Task: estimate the DFT (PBE) result for ReMn2B6 [Cmcm].
Answer: net magnetic moment μ 0.00 μB per atom

Q: What does DFT (PBE) give for colquiriite-type LiSrGaF6 [P-31c, no. 163]?
A: The net magnetic moment μ is 0.00 μB per atom.

Q: What does r²SCAN fit to orders, mean field give for BaFe2Se4 [I4/m, no. 87] (transition: Néel)?
A: The mean-field Néel temperature T_N from energy mapping is 2409 K.

Q: What does r²SCAN+U give for Mn2TiO5 [Cmc21, no. 36]?
A: The volume per atom is 11.5 Å3/atom.